Computed values

- NbMoGa6 (space group P4/mmm): PBEsol+DMFT maximum PM-phase persistent d-shell moment 0.556 Bohr magnetons, maximum equal-time d-shell moment 1.808 Bohr magnetons, effective mass enhancement 1.615
- CsCr5Te8 (space group C2/m), under 0.5 GPa pressure: PBEsol+DMFT maximum PM-phase persistent d-shell moment 3.420 Bohr magnetons, maximum equal-time d-shell moment 3.624 Bohr magnetons
- HgCoC4N4Se4 (space group I-4): PBEsol+DMFT maximum PM-phase persistent d-shell moment 2.691 Bohr magnetons, maximum equal-time d-shell moment 2.767 Bohr magnetons
- Sc2MnCuSn4 (space group Amm2), lattice fixed to that of Sc2MnCuGa4: PBEsol+DMFT maximum PM-phase persistent d-shell moment 0.422 Bohr magnetons, maximum equal-time d-shell moment 1.890 Bohr magnetons, effective mass enhancement 1.225
- MnPt5Ga4 (space group P4/mmm): PBEsol+DMFT maximum PM-phase persistent d-shell moment 3.792 Bohr magnetons, maximum equal-time d-shell moment 3.903 Bohr magnetons
- L12 TiIr3, under 8 GPa pressure: PBEsol+DMFT maximum PM-phase persistent d-shell moment 0.035 Bohr magnetons, maximum equal-time d-shell moment 1.568 Bohr magnetons, effective mass enhancement 1.014
- CuPd4Se (space group C2/m): PBEsol+DMFT maximum PM-phase persistent d-shell moment 0.031 Bohr magnetons, maximum equal-time d-shell moment 0.686 Bohr magnetons, effective mass enhancement 1.054
- VP2S6 (space group R3): PBEsol+DMFT maximum PM-phase persistent d-shell moment 1.194 Bohr magnetons, maximum equal-time d-shell moment 1.978 Bohr magnetons, effective mass enhancement 2.146
- Zr3Ti3GaBi2 (space group P-62m), +0.8% biaxial strain in the (0001) plane: PBEsol+DMFT maximum PM-phase persistent d-shell moment 0.107 Bohr magnetons, maximum equal-time d-shell moment 1.651 Bohr magnetons, effective mass enhancement 1.099
- Ti3Co3RuAl (space group C222_1), under +6.75% shear between [100] and [010]: PBEsol+DMFT maximum PM-phase persistent d-shell moment 0.358 Bohr magnetons, maximum equal-time d-shell moment 1.591 Bohr magnetons, effective mass enhancement 1.489
- HfCo2Al5 (space group I4/mmm): PBEsol+DMFT maximum PM-phase persistent d-shell moment 0.151 Bohr magnetons, maximum equal-time d-shell moment 1.316 Bohr magnetons, effective mass enhancement 1.234
- Cu2CrSe4 (space group I-42m), +1% uniaxial strain parallel to [001]: PBEsol+DMFT maximum PM-phase persistent d-shell moment 0.097 Bohr magnetons, maximum equal-time d-shell moment 1.915 Bohr magnetons, effective mass enhancement 1.093
- Co2B (dicobalt boride) (space group I4/mcm), -1% uniaxial strain parallel to [110]: PBEsol+DMFT maximum PM-phase persistent d-shell moment 0.439 Bohr magnetons, maximum equal-time d-shell moment 1.484 Bohr magnetons, effective mass enhancement 1.737
- BiY2FeO6 (space group R3): PBEsol+DMFT (remark: not the ground state) maximum PM-phase persistent d-shell moment 4.723 Bohr magnetons, maximum equal-time d-shell moment 4.750 Bohr magnetons
- Zr2CrAg (space group P4/mmm): PBEsol+DMFT maximum PM-phase persistent d-shell moment 0.537 Bohr magnetons, maximum equal-time d-shell moment 2.008 Bohr magnetons, effective mass enhancement 1.243
- Ba2VO4 (space group I4/mmm): PBEsol+DMFT maximum PM-phase persistent d-shell moment 0.736 Bohr magnetons, maximum equal-time d-shell moment 1.585 Bohr magnetons, effective mass enhancement 2.117
- Ti2VSi2 (space group P4/mbm): PBEsol+DMFT maximum PM-phase persistent d-shell moment 0.291 Bohr magnetons, maximum equal-time d-shell moment 1.945 Bohr magnetons, effective mass enhancement 1.264
- A15 trivanadium silicide (space group Pm-3n), under +1.5% shear between [110] and [001]: PBEsol+DMFT maximum PM-phase persistent d-shell moment 0.292 Bohr magnetons, maximum equal-time d-shell moment 1.875 Bohr magnetons, effective mass enhancement 1.301
- ReCoGe (space group P-62m): PBEsol+DMFT maximum PM-phase persistent d-shell moment 0.285 Bohr magnetons, maximum equal-time d-shell moment 1.414 Bohr magnetons, effective mass enhancement 1.359
- Sc4CoGa3 (space group Pmm2): PBEsol+DMFT maximum PM-phase persistent d-shell moment 0.209 Bohr magnetons, maximum equal-time d-shell moment 1.462 Bohr magnetons, effective mass enhancement 1.103
- RbCrTeO6 (space group P312): PBEsol+DMFT maximum PM-phase persistent d-shell moment 1.017 Bohr magnetons, maximum equal-time d-shell moment 1.849 Bohr magnetons, effective mass enhancement 3.077
- MgMnSe2 (space group P-4m2), under 6 GPa pressure: PBEsol+DMFT maximum PM-phase persistent d-shell moment 4.758 Bohr magnetons, maximum equal-time d-shell moment 4.783 Bohr magnetons
- Fe6SnSi (space group P4/mmm), +1.2% uniaxial strain parallel to [110]: PBEsol+DMFT maximum PM-phase persistent d-shell moment 2.404 Bohr magnetons, maximum equal-time d-shell moment 2.639 Bohr magnetons
- Cr2OTeCl2 (space group Pmmn), under 1 GPa pressure: PBEsol+DMFT maximum PM-phase persistent d-shell moment 4.050 Bohr magnetons, maximum equal-time d-shell moment 4.152 Bohr magnetons
- Ti3Pd2PtIn3 (space group P-62m), +1.2% uniaxial strain parallel to [0001]: PBEsol+DMFT maximum PM-phase persistent d-shell moment 0.452 Bohr magnetons, maximum equal-time d-shell moment 1.686 Bohr magnetons, effective mass enhancement 1.497
- MnNiSi4 (space group P4/mmm): PBEsol+DMFT maximum PM-phase persistent d-shell moment 0.344 Bohr magnetons, maximum equal-time d-shell moment 1.762 Bohr magnetons, effective mass enhancement 1.285
- Ca2V3O8 (space group C2/m), ε_biax = +1.5% in the (001) plane: PBEsol+DMFT maximum PM-phase persistent d-shell moment 0.995 Bohr magnetons, maximum equal-time d-shell moment 1.564 Bohr magnetons
- Ca3NiN3 (space group Cmcm): PBEsol+DMFT maximum PM-phase persistent d-shell moment 0.319 Bohr magnetons, maximum equal-time d-shell moment 1.059 Bohr magnetons, effective mass enhancement 1.439
- Zn2V3MnO8 (space group R-3m), ε_biax = -0.75% in the (0001) plane: PBEsol+DMFT maximum PM-phase persistent d-shell moment 4.560 Bohr magnetons, maximum equal-time d-shell moment 4.613 Bohr magnetons
- Nb2CrFe3 (space group P6_3/mmc), -1.2% uniaxial strain parallel to [0001]: PBEsol+DMFT maximum PM-phase persistent d-shell moment 0.444 Bohr magnetons, maximum equal-time d-shell moment 2.004 Bohr magnetons, effective mass enhancement 1.439
- TiMn2In (space group P4/mmm), on the lattice of TiMn2Al: PBEsol+DMFT maximum PM-phase persistent d-shell moment 1.267 Bohr magnetons, maximum equal-time d-shell moment 2.256 Bohr magnetons, effective mass enhancement 2.686
- RuWMoO8 (space group Cm), ε_biax = +0.75% in the (100) plane: PBEsol+DMFT maximum PM-phase persistent d-shell moment 0.337 Bohr magnetons, maximum equal-time d-shell moment 1.582 Bohr magnetons, effective mass enhancement 1.263